DFT results

Compound	Space group	Method	Remark	ΔHf [eV atom⁻¹]
RuCo2Ni2Si10	I4mm	SevenNet-0 (machine-learned potential)	-	-0.43
LaYSc2O6	P-3m1	PBE	-	-3.48
HAsS3	R-3	r2SCAN	doubtful: it includes the strain energy of another functional's geometry	0.29
BaHfO2Cl2	P4mm	PBE	doubtful: it includes the strain energy of another functional's geometry	-2.70
Nb2TiN3	P2/m	revTPSS	doubtful: it includes the strain energy of another functional's geometry	-1.33
ordered Ga0.875Al0.125P	P3m1	PW91	doubtful: it includes the strain energy of another functional's geometry	-0.43
Mg4Zn3O7	R3m	MACE-MPA-0 (machine-learned potential)	-	-2.23
α-Ti3C2Al	-	PET-OMat-S (machine-learned potential)	-	-0.81